Sc3BiS6 in P21/m; DFT (LDA); harmonic mean of the directional hole effective masses: 0.761 m_0
monoclinic WMo2S6 (tungsten molybdenum sulfide) in Cm, No. 8; rVV10; harmonic mean of the directional hole effective masses: 0.831 m_0
wolframite-type gallium niobate; HISS+SOC (remark: doubtful); harmonic mean of the directional hole effective masses: 1.540 m_0
monoclinic Cd5HgS3Se3 in Cm, No. 8; DFT-r2SCAN; harmonic mean of the directional hole effective masses: 0.278 m_0
orthorhombic Sn2PbTeO4Br2 in Amm2, No. 38; DFT-r2SCAN; harmonic mean of the directional hole effective masses: 1.310 m_0
monoclinic K2AgAuSeS in Cm, No. 8; DFT-r2SCAN; harmonic mean of the directional hole effective masses: 0.370 m_0; Hill shear modulus: 17.95 GPa; polycrystalline Young's modulus (Hill): 44.02 GPa; ΔH_mix relative to K2AgAuS2 (P-6m2) and K2AgAuSe2 (P-6m2): 3.806 meV atom⁻¹; Poisson's ratio (Voigt–Reuss–Hill average): 0.226; longitudinal wave velocity of the polycrystalline aggregate: 3.123 km/s
Cu3ScAl2SiSe8 in P-4; DFT-r2SCAN (remark: doubtful); harmonic mean of the directional hole effective masses: 1.142 m_0
Zn3HgV4O14 in C2; DFT-r2SCAN; harmonic mean of the directional hole effective masses: 2.266 m_0; median optical excitation energy: 5.897 eV
orthorhombic BaH2TeO2F4 in Pmn2_1, No. 31; DFT-PBEsol (remark: doubtful); harmonic mean of the directional hole effective masses: 5.411 m_0
monoclinic In2GaAl2As5 (indium gallium aluminum arsenide) in C2, No. 5; r²SCAN-L; harmonic mean of the directional hole effective masses: 0.162 m_0
monoclinic CdAl4Sb4Se in Cm, No. 8; DFT-r2SCAN; harmonic mean of the directional hole effective masses: 0.249 m_0; median optical excitation energy: 4.094 eV
hexagonal AgLaCdF6 (silver lanthanum cadmium fluoride) in P-6, No. 174; DFT-PBEsol (remark: doubtful); harmonic mean of the directional hole effective masses: 8.218 m_0
BaCa4Se5 in C2/m; DFT-r2SCAN; harmonic mean of the directional hole effective masses: 0.454 m_0
tetragonal ZrOTe in P4/nmm, No. 129, two-dimensional (2D) nanosheet, 2 monolayers; r²SCAN+rVV10; harmonic mean of the directional hole effective masses: 0.326 m_0
monoclinic Mo2S2SeTe in Cm, No. 8, two-dimensional (2D) nanosheet, layer count 1; r²SCAN+D3(BJ) (remark: doubtful); harmonic mean of the directional hole effective masses: 0.652 m_0
tetragonal Tl4CdHgSi2Te8 in P-42m, No. 111; DFT-r2SCAN; harmonic mean of the directional hole effective masses: 0.606 m_0; ΔH_mix relative to Tl2HgSiTe4 (I-42m) and Tl2CdSiTe4 (I-42m): 0.082 meV atom⁻¹